Computed values

r2SCAN+rVV10 run on antipolar orthorhombic (Pbca) ZrO2 with Y on 6.25% of the cation sites and compensating vacancies on 1.56% of the O sites, clamped to the polar phase's (001) plane at +2% biaxial strain, in its own lowest orientation, one quasi-random Zr30Y2O63 cell finished: effective coordination of Y atoms = 6.4, mean bond length around Y = 2.273 Å, effective coordination of Zr atoms = 6.7, mean bond length around Zr = 2.159 Å, effective coordination of O atoms = 3.4, mean bond length around O = 2.162 Å